First-principles data

compound & system & functional & remark & result \\
\hline
otherwise clean Si(001)-2×1, with its top layer of Ge & reaction SiH3* → SiH2* + H* (decomposition of an adsorbed fragment; the group's H moves to a surface Ge atom that is three or more bonds from its site, and its Si atom bonds to a surface Ge atom that is two bonds from its site) at the two atoms of one dimer (Ge-SiH3 and Ge-H), 2.36 nm² cell & HSE06-D3(BJ)//r²SCAN+rVV10 & r2SCAN+rVV10 missed its lab check on barriers; a state with two lone dangling bonds may have a lower, spin-polarized form & activation energy Ea 1.48 eV; barrier for the reverse reaction 1.30 eV \\
amorphous SiO2 with 4.1 OH per nm² & reaction O-H* + MoOCl4 → O-MoOCl3* + HCl at a full inhibitor layer of bis(dimethylamino)dimethylsilane (bound by SiMe2(NMe2)2 + H* → SiC4H12N* + C2H7N; 2.1 per nm²), less one molecule per cell,, 1.45 nm² cell & rev-vdW-DF2//r²SCAN+rVV10 & not checked against measurements; one patch of a glass that a learned potential made; the adsorbed precursor is ionized, so this holds only at about one per cell; the reference layer relaxed to a lower form; the slab has a lower form & activation energy Ea referenced to the adsorbed state 0.99 eV \\
Si(111) capped by a monolayer of H, one on each topmost Si & etch step (*Si)GeH(OH)2 → *SiH + Ge(OH)2(g) (Ge(OH)2 leaving), in-plane supercell area: 1.15 nm2 & ωB97M-V//r²SCAN+rVV10 with a CCSD(T) cluster correction & r2SCAN+rVV10 missed its lab check on barriers & energy barrier 1.89 eV; ETS − E_products(ads) 1.42 eV \\
NH₂/NH-terminated a-Si₃N₄ (4.3 NH₂ nm⁻², 4.3 NH nm⁻²) & etch step (*N)3Si(NH2) + H2O(g) → (*N)2Si(NH2)(OH) + *NH (H2O breaking the Si-N back bond), four-coordinate Si site, Si-N = 1.73/1.73/1.79/1.79 Å in the initial state, 1.79 Å bond dissociates, 1.16 nm² periodic cell & RPBE//r²SCAN+rVV10 & r2SCAN+rVV10 missed its lab check on barriers; its edge-sharing tetrahedra may be unusually reactive; one patch of a glass that a learned potential made; one site of one small amorphous model; the surface is metastable, as it has a lower form & forward barrier from the adsorbed state 1.07 eV; transition-state energy minus the sum of the isolated reactant energies 0.85 eV; reverse activation barrier 1.81 eV \\
amorphous Al2O3 with 7.2 OH per nm² & reaction C4H4N* + H2 → pyrrole + H* at a full inhibitor layer of pyrrole (bound by pyrrole + OH* → C4H4N* + H2O; 2.7 per nm²), 1.11 nm² cell & ωB97M-V//r²SCAN+rVV10 & r2SCAN+rVV10 missed its lab check on layers' densities and losses; a higher saddle may lie on the way; one patch of a glass that a learned potential made; the slab has a lower form & activation energy Ea referenced to the adsorbed state 1.83 eV; transition-state level, with the zero of energy at the separated reactants 1.69 eV \\
4H-SiC(0001) with single-bilayer steps and hydrogen passivation everywhere but the reaction site & reaction PH2* → PH* + H* (decomposition of an adsorbed fragment; the group's H moves to a surface C atom that is two bonds from its site) at two neighbouring atoms of a step's edge (C-PH2 and bare C), 2.62 nm² simulation cell & ωB97M-V//r²SCAN+rVV10 & r2SCAN+rVV10 missed its lab check on barriers & activation energy from the start of the reaction path 0.72 eV; barrier for the reverse reaction 1.80 eV \\
Ru(101̄0) (clean surface) & reaction aniline → NHPh* + H* (by N-H scission), 0.92 nm² periodic slab model & r²SCAN+rVV10 & this method missed its lab check on barriers; r2SCAN+rVV10's magnetism here may be an artefact & activation energy Ea referenced to the adsorbed state 0.91 eV; transition-state level, with the zero of energy at the separated reactants -2.24 eV \\